Calculated properties

| Compound | System | Theory | Remark | Result |
|---|---|---|---|---|
| the second intermediate in the aqueous cleavage of the Si-O bond of Si(NH2)2(OH)-OSiH3 (a cluster model of silicon oxynitride) by HF | 3 further explicit waters, etchant at 1 mol/L, associative path; at this point: adduct | ωB97M-V/SMD//B3LYP-D4 | - | Si-O Wiberg bond order (bond to the leaving group) 0.66; intrinsic atomic orbital charge on the central Si 1.82 e; intrinsic atomic orbital charge on the leaving O -1.03 e |
| first transition structure for hydrolytic scission of the Si-O bond of Si(OH)3-OSi(OH)3, a molecular model of SiO2, in water | no further explicit waters, etchant at 1 mol/L, associative path; at this point: Si-O forms | ωB97M-V/SMD//B3LYP-D4 | - | Si-O Wiberg bond order (bond to the leaving group) 0.60; intrinsic atomic orbital charge on the central Si 1.90 e; intrinsic atomic orbital charge on the leaving O -1.03 e; Si-O Wiberg bond order (forming bond) 0.40 |
| intermediate for Si-O bond breaking in wet etching of SiO2 by aqueous HF2⁻ (cluster model Si(OH)3-OSiH3) | 3 further explicit waters, etchant at 1 mol/L, associative path; at this point: adduct | ωB97M-V/SMD//B3LYP-D4 | - | Si-O Wiberg bond order (bond to the leaving group) 0.57; intrinsic atomic orbital charge on the central Si 1.90 e; intrinsic atomic orbital charge on the leaving O -1.05 e; Si-F Wiberg bond order (new bond) 0.47 |
| the intermediate in the aqueous cleavage of the Si-O bond of Si(OSiH3)2F-OSiH3 (a cluster model of SiO2) by water (helped by HF) | 3 further explicit waters, etchant at 1 mol/L, associative path; at this point: adduct | ωB97M-V/SMD//B3LYP-D4 | - | Si-O Wiberg bond order (bond to the leaving group) 0.66; intrinsic atomic orbital charge on the central Si 1.91 e; intrinsic atomic orbital charge on the leaving O -1.00 e |
| third transition state in the aqueous cleavage of the Si-O bond of SiF3-OSi(OH)2F (a cluster model of SiO2) by acid hydrolysis with H3O⁺ | 3 further explicit waters, etchant at 1 mol/L, associative path; at this point: H transfer | ωB97M-V/SMD//B3LYP-D4 | - | Si-O Wiberg bond order (bond to the leaving group) 0.44; intrinsic atomic orbital charge on the central Si 2.04 e; intrinsic atomic orbital charge on the leaving O -0.92 e |
| third intermediate in the aqueous cleavage of the Si-O bond of Si(OH)3-OSiH3 (a cluster model of SiO2) by water (helped by H3PO4) | 3 further explicit waters, etchant at 1 mol/L, associative path; at this point: adduct | ωB97M-V/SMD//B3LYP-D4 | - | Si-O Wiberg bond order (bond to the leaving group) 0.34; intrinsic atomic orbital charge on the central Si 1.88 e; intrinsic atomic orbital charge on the leaving O -0.84 e |
| fifth transition state in the aqueous cleavage of the Si-O bond of SiF3-OSi(NH2)3 (a cluster model of silicon oxynitride) by HF | 3 further explicit waters, etchant at 1 mol/L, associative path; at this point: Si-O breaks | ωB97M-V/SMD//B3LYP-D4 | - | Si-O Wiberg bond order (bond to the leaving group) 0.13; intrinsic atomic orbital charge on the central Si 2.01 e; intrinsic atomic orbital charge on the leaving O -0.88 e |
| intermediate in the aqueous cleavage of the Si-O bond of SiF2-O in the ring SiF2O(SiH2O)4 (a cluster model of SiO2) by HF | 3 further explicit waters, etchant at 1 mol/L, associative path; at this point: adduct | ωB97M-V/SMD//B3LYP-D4 | - | Si-O Wiberg bond order (bond to the leaving group) 0.67; intrinsic atomic orbital charge on the central Si 1.99 e; intrinsic atomic orbital charge on the leaving O -1.01 e |
| the third intermediate in the aqueous cleavage of the Si-O bond of Si(OH)2-O in the ring Si(OH)2O(Si(OH)2O)3 (a cluster model of SiO2) by HF2⁻ | 3 further explicit waters, etchant at 1 mol/L, associative path; at this point: adduct | ωB97M-V/SMD//B3LYP-D4 | - | Si-O Wiberg bond order (bond to the leaving group) 0.37; intrinsic atomic orbital charge on the central Si 1.93 e; intrinsic atomic orbital charge on the leaving O -0.87 e; Si-F Wiberg bond order (new bond) 0.49 |
| first intermediate in the cleavage of the Si–O bond of the SiO2 cluster model Si(OH)3-OSiH3 by HF in aqueous solution | 1 further explicit water, etchant at 1 mol/L, associative path; at this point: adduct | ωB97M-V/SMD//B3LYP-D4 | - | Si-O Wiberg bond order (bond to the leaving group) 0.68; intrinsic atomic orbital charge on the central Si 1.93 e; intrinsic atomic orbital charge on the leaving O -1.03 e; Si-F Wiberg bond order (new bond) 0.52 |
| second intermediate in the aqueous cleavage of the Si-O bond of Si(OPO(OH)2)(OSiH3)2-OSiH3 (a cluster model of SiO2) by H3PO4 | 3 further explicit waters, etchant at 1 mol/L, associative path; at this point: adduct | ωB97M-V/SMD//B3LYP-D4 | - | Si-O Wiberg bond order (bond to the leaving group) 0.70; intrinsic atomic orbital charge on the central Si 1.89 e; intrinsic atomic orbital charge on the leaving O -1.00 e |
| intermediate in the aqueous cleavage of the Si-O bond of Si(CH3)(OH)2-OSiH3 (a cluster model of a low-k organosilicate) by OH⁻ | 3 further explicit waters, etchant at 1 mol/L, associative path; at this point: adduct | ωB97M-V/SMD//B3LYP-D4 | - | Si-O Wiberg bond order (bond to the leaving group) 0.51; intrinsic atomic orbital charge on the central Si 1.76 e; intrinsic atomic orbital charge on the leaving O -1.05 e |
| the third transition state in the aqueous cleavage of the Si-O bond of SiF3-OAs(OH)2 (a cluster model of arsenic-doped oxide) by HF2⁻ | 3 further explicit waters, etchant at 1 mol/L, associative path; at this point: Si-O breaks | ωB97M-V/SMD//B3LYP-D4 | - | Si-O Wiberg bond order (bond to the leaving group) 0.64; intrinsic atomic orbital charge on the central Si 2.01 e; intrinsic atomic orbital charge on the leaving O -0.93 e |
| the fourth transition state in the aqueous cleavage of the Si-O bond of Si(OH)3-OSn(OH)3 (a cluster model of a silicate of Sn) by HF2⁻ | 3 further explicit waters, etchant at 1 mol/L, associative path; at this point: Si-O breaks and H transfer | ωB97M-V/SMD//B3LYP-D4 | - | Si-O Wiberg bond order (bond to the leaving group) 0.18; intrinsic atomic orbital charge on the central Si 1.94 e; intrinsic atomic orbital charge on the leaving O -0.89 e |
| first intermediate in the aqueous cleavage of the Si-O bond of Si(OSiH3)2F-OSiH3 (a cluster model of SiO2) by HF with HCl | 3 further explicit waters, etchant at 1 mol/L, its parts already together, associative path; at this point: adduct | ωB97M-V/SMD//B3LYP-D4 | - | Si-O Wiberg bond order (bond to the leaving group) 0.71; intrinsic atomic orbital charge on the central Si 1.94 e; intrinsic atomic orbital charge on the leaving O -1.01 e |
| fourth transition state in the aqueous cleavage of the Si-O bond of SiF3-OSi(OH)3 (a cluster model of SiO2) by HF with H3O⁺ | 3 further explicit waters, etchant at 1 mol/L, its parts already together, associative path; at this point: Si-O breaks | ωB97M-V/SMD//B3LYP-D4 | - | Si-O Wiberg bond order (bond to the leaving group) 0.03; intrinsic atomic orbital charge on the central Si 2.08 e; intrinsic atomic orbital charge on the leaving O -0.90 e |
| second transition state in the aqueous cleavage of the Si-O bond of Si(OH)3-OGa(OH)2(H2O) (a cluster model of a silicate of Ga) by HF | 3 further explicit waters, etchant at 1 mol/L, associative path; at this point: 2 H transfers | ωB97M-V/SMD//B3LYP-D4 | - | Si-O Wiberg bond order (bond to the leaving group) 0.56; intrinsic atomic orbital charge on the central Si 1.91 e; intrinsic atomic orbital charge on the leaving O -0.99 e |
| second activated complex formed as F⁻ breaks the Si–O bond of SiF3-OSi(OSiH3)3 (a cluster mimicking SiO2) in aqueous solution | 3 further explicit waters, etchant at 1 mol/L, associative path; at this point: Si-O forms | ωB97M-V/SMD//B3LYP-D4 | - | Si-O Wiberg bond order (bond to the leaving group) 0.63; intrinsic atomic orbital charge on the central Si 2.03 e; intrinsic atomic orbital charge on the leaving O -1.00 e; Si-O Wiberg bond order (forming bond) 0.06 |
| first intermediate in the cleavage of the Si–O bond of the SiO2 cluster model Si(OSiH3)(OH)2-OH by HF in aqueous solution | 3 further explicit waters, etchant at 1 mol/L, associative path; at this point: adduct | ωB97M-V/SMD//B3LYP-D4 | - | Si-O Wiberg bond order (bond to the leaving group) 0.67; intrinsic atomic orbital charge on the central Si 1.91 e; intrinsic atomic orbital charge on the leaving O -0.88 e; Si-F Wiberg bond order (new bond) 0.48 |
| second transition state in the aqueous cleavage of the Si-O bond of Si(NH2)(OH)2-OSiH3 (a cluster model of silicon oxynitride) by water (helped by H3PO4) | 3 further explicit waters, etchant at 1 mol/L, associative path; at this point: H transfer | ωB97M-V/SMD//B3LYP-D4 | - | Si-O Wiberg bond order (bond to the leaving group) 0.68; intrinsic atomic orbital charge on the central Si 1.86 e; intrinsic atomic orbital charge on the leaving O -1.02 e |
| the first intermediate in the aqueous cleavage of the Si-O bond of SiH2(OH)-OSiH3 (a cluster model of hydrogen silsesquioxane) by HF | 3 further explicit waters, etchant at 1 mol/L, associative path; at this point: adduct | ωB97M-V/SMD//B3LYP-D4 | - | Si-O Wiberg bond order (bond to the leaving group) 0.51; intrinsic atomic orbital charge on the central Si 1.41 e; intrinsic atomic orbital charge on the leaving O -1.02 e; Si-F Wiberg bond order (new bond) 0.45 |
| the second intermediate in the aqueous cleavage of the Si-O bond of Si(OSiH3)2F-OSiH3 (a cluster model of SiO2) by HF with H3PO4 | 3 further explicit waters, etchant at 1 mol/L, its parts already together, associative path; at this point: adduct | ωB97M-V/SMD//B3LYP-D4 | - | Si-O Wiberg bond order (bond to the leaving group) 0.40; intrinsic atomic orbital charge on the central Si 1.97 e; intrinsic atomic orbital charge on the leaving O -0.85 e |
| first intermediate in the aqueous cleavage of the Si-O bond of Si(OH)3-OB(OH)2 (a cluster model of borosilicate glass) by HF2⁻ | 3 further explicit waters, etchant at 1 mol/L, associative path; at this point: adduct | ωB97M-V/SMD//B3LYP-D4 | - | Si-O Wiberg bond order (bond to the leaving group) 0.53; intrinsic atomic orbital charge on the central Si 1.92 e; intrinsic atomic orbital charge on the leaving O -0.88 e; Si-F Wiberg bond order (new bond) 0.47 |
| first transition state in the aqueous cleavage of the Si-O bond of Si(OH)-O at a bridgehead of the cage Si(OSiH2O)3SiH (a cluster model of SiO2) by HF | 3 further explicit waters, etchant at 1 mol/L, associative path; at this point: Si-F forms and H transfer | ωB97M-V/SMD//B3LYP-D4 | - | Si-O Wiberg bond order (bond to the leaving group) 0.69; intrinsic atomic orbital charge on the central Si 1.91 e; intrinsic atomic orbital charge on the leaving O -1.01 e; Si-F Wiberg bond order (forming bond) 0.20 |
| SiO2 model cluster SiF3-OSi(OH)2F at the first transition state of its silicon–oxygen bond cleavage by H3PO4 in aqueous medium | 3 further explicit waters, etchant at 1 mol/L, associative path; at this point: Si-O forms | ωB97M-V/SMD//B3LYP-D4 | - | Si-O Wiberg bond order (bond to the leaving group) 0.74; intrinsic atomic orbital charge on the central Si 2.08 e; intrinsic atomic orbital charge on the leaving O -1.02 e; Si-O Wiberg bond order (forming bond) 0.23 |
| the first transition state in the aqueous cleavage of the Si-O bond of Si(OSi(OH)3)(OH)2-OSi(OH)3 (a cluster model of SiO2) by F⁻ | 3 further explicit waters, etchant at 1 mol/L, associative path; at this point: Si-F forms | ωB97M-V/SMD//B3LYP-D4 | - | Si-O Wiberg bond order (bond to the leaving group) 0.69; intrinsic atomic orbital charge on the central Si 1.92 e; intrinsic atomic orbital charge on the leaving O -1.02 e; Si-F Wiberg bond order (forming bond) 0.26 |
| first transition state in the aqueous cleavage of the Si-O bond of SiF3-OSiF3 (a cluster model of SiO2) by acid hydrolysis with H3O⁺ | 3 further explicit waters, etchant at 1 mol/L, associative path; at this point: Si-O forms and H transfer | ωB97M-V/SMD//B3LYP-D4 | the vibrations don't confirm a saddle | Si-O Wiberg bond order (bond to the leaving group) 0.69; intrinsic atomic orbital charge on the central Si 2.12 e; intrinsic atomic orbital charge on the leaving O -1.02 e; Si-O Wiberg bond order (forming bond) 0.18 |